{"compound": "the insertion of SiH(OH) into H3Si-SH", "method": "CCSD(T) at the basis limit", "binding energy (BE) of the intermediate complex [kJ mol⁻¹]": 26.01, "barrier to insertion [kJ mol⁻¹]": 12.04, "overall reaction energy [kJ mol⁻¹]": -187.83}
{"compound": "pathway for Al(NH2) insertion into the H3Ge-NHSiH3 bond", "method": "OrbMol (a learned potential, on PBE0 structures)", "binding energy (BE) of the intermediate complex [kJ mol⁻¹]": 20.10, "barrier to insertion [kJ mol⁻¹]": 35.69, "overall reaction energy [kJ mol⁻¹]": -198.92}
{"compound": "pathway for AlH insertion into the H3Si-PH2 bond", "method": "MP2 (Psi4)", "binding energy (BE) of the intermediate complex [kJ mol⁻¹]": 29.29, "barrier to insertion [kJ mol⁻¹]": 37.60, "overall reaction energy [kJ mol⁻¹]": -149.24}
{"compound": "pathway for GeH2 insertion into the H3Ge-OCH3 bond", "method": "OrbMol (a learned potential, on PBE0 structures)", "binding energy (BE) of the intermediate complex [kJ mol⁻¹]": 75.13, "barrier to insertion [kJ mol⁻¹]": -28.56, "overall reaction energy [kJ mol⁻¹]": -174.94}
{"compound": "pathway for Al(OH) insertion into the H3Ge-NHSiH3 bond", "method": "CCSD(T) (PySCF, jul-cc-pV(D+d)Z)", "binding energy (BE) of the intermediate complex [kJ mol⁻¹]": 31.80, "barrier to insertion [kJ mol⁻¹]": 45.57, "overall reaction energy [kJ mol⁻¹]": -166.63}
{"compound": "pathway for AlH insertion into the H3Ge-OH bond", "method": "OrbMol (a learned potential, on PBE0 structures)", "binding energy (BE) of the intermediate complex [kJ mol⁻¹]": 49.79, "barrier to insertion [kJ mol⁻¹]": -11.51, "overall reaction energy [kJ mol⁻¹]": -237.78}
{"compound": "reaction in which AlCl inserts into the bond between H3Si and bromine", "method": "OrbMol (a learned potential, on PBE0 structures)", "binding energy (BE) of the intermediate complex [kJ mol⁻¹]": 16.40, "barrier to insertion [kJ mol⁻¹]": 68.33, "overall reaction energy [kJ mol⁻¹]": -126.77}
{"compound": "the insertion of SnHF into H3Si-F", "method": "OrbMol (a learned potential, on PBE0 structures)", "binding energy (BE) of the intermediate complex [kJ mol⁻¹]": 34.92, "barrier to insertion [kJ mol⁻¹]": 109.67, "overall reaction energy [kJ mol⁻¹]": 24.59}